Calculations on the reaction O-H* + BF3 → O-BF2* + HF (first ligand exchange) on α-cristobalite SiO2(101) surface with 4.9 single silanol groups/nm² (1.63 nm² cell) with transition-state theory on HSE06-D3(BJ)//r2SCAN+rVV10 (remark: r2SCAN+rVV10 missed its lab check on barriers) yield a log10(k/s⁻¹) from the adsorbed state at 300 °C of 6.2 and a log10(k/s⁻¹) from the adsorbed state at 400 °C of 7.1.